Calculated properties

formula & system & functional & remark & Gibbs energy ΔG of the post-reactive complex relative to the reactants at infinite separation (25 °C) [kJ mol⁻¹] \\
\hline
wet chemical oxidation of the Ga-P bond in GaP (cluster model Ga(OH)2(H2O)-PH2) by aqueous H2O2 & 2 further explicit waters, etchant at 1 mol/L, multistep oxidation & LC-ωPBE-D3(BJ)/SMD//B3LYP-D4 & this method missed its lab check; includes the metal's uptake of water; the metal may hold too few waters & -359.1 \\